Calculated properties

the reaction Ru(cod)* → Ru(cyclo[CCH2CH2CHCHCH2CH2CH])* + H* on Ru(0001) (cod: 1,5-cyclooctadiene) was studied in rev-vdW-DF2 (remark: this method missed its lab check), where its activation barrier relative to the adsorbed reactant equals 0.21 eV.

GaAs (gallium arsenide) in #216 (under a constant hydrostatic pressure of 4 GPa, in shear on (111) along [11-2], other stresses relaxed, stress and strain counted from the hydrostatic state) was studied in r²SCAN, where its min. Ga-As distance at max. stress (neighbors defined at zero strain) equals 2.41 Å and its largest separation of initially neighbouring gallium and arsenic atoms at the highest stress reached equals 2.47 Å.

Within B3LYP-D4/C-PCM, the fifth intermediate in the aqueous cleavage of the Si-N bond of Si(NH2)F2-N(SiH3)2 (a cluster model of silicon nitride) by HF2⁻ (3 further explicit waters, etchant at 1 mol/L, associative path; at this point: adduct) is found to have an internuclear distance of the scissile Si–N bond to the leaving group of 1.967 Å, a d(Si–O) of the new bond of 1.724 Å and an angle between the newly bound group and the leaving group at the reaction center of 94 °.

Within HSE06 on r²SCAN geometries, an O atom (bonded to 3 In and 1 Zn; 3.45 Å from the defect) at an O vacancy (charge 0; the missing O was bonded to 2 In and 2 Zn; nearest metals Zn at 1.5 Å, In at 1.9 Å, In at 2.4 Å, Zn at 2.6 Å and Zn at 3.0 Å) in amorphous InZnO_x (In/Zn = 1/3) (remark: such values missed their lab check; a learned potential made the glass; it may ionize in a larger cell; includes a lasting rearrangement of the glass) is found to have a ¹⁷O NMR quadrupolar coupling parameter C_Q of 1.91 MHz.

rs-MgO (16-f.u. supercell, 4 Mg replaced with Be) (one quasi-random cell, (111) film at +1% biaxial strain, space group P1) was studied in GGA-PBEsol (remark: not checked against measurements; for one orientation of the dopants), where its lowest zone-centre optical mode frequency (32-atom cell, LO–TO splitting neglected) equals 165 1/cm and its highest long-wavelength optical phonon frequency (32-atom cell, no longitudinal-transverse splitting) equals 946 1/cm.

Within harmonic transition-state theory on RPBE//rev-vdW-DF2, the surface reaction cyclo[CH₂CH₂CH₂CH₂CH₂CH₂](ads) → cyclo[CH₂CH₂CH₂CH₂CH₂CH](ads) + H(ads) on W(110) is found to have a log10 of the reverse reaction rate per site in s⁻¹ at unit coverages and 300 °C of 3.6 and a log10 γ at 300 °C, γ = reaction probability per gas-surface collision of -13.0.

the gas-phase reaction RuF3 + NH3 → RuF2(NH2) + HF was studied in transition-state theory on PBE0-D3(BJ) (remark: not checked against measurements; the saddle lies below the separated products; a ground state's spin is unsure; the reactants first form a complex; the products need a change of spin; the barrier from the reactants' complex may be much higher), where its log10 of the pseudo-first-order rate constant in s⁻¹ at 100 Pa of co-reactant and 300 °C equals 6.9 and its log10 of the pseudo-first-order rate constant in s⁻¹ at 100 Pa of co-reactant and 400 °C equals 6.2.

Within r²SCAN, the C54 TiSi2(001) / 3.4 F atoms per nm² / C54 TiSi2(001) junction (listed from the bottom up, close-packed rows parallel, with a the shortest axis and c the longest) (remark: an idealized interface) is found to have a mean net Bader charge on interlayer F of -0.77 e, a nearest-neighbour F–Si spacing (minimum) of 2.69 Å and a nearest-neighbour F–Ti spacing (minimum) of 1.89 Å.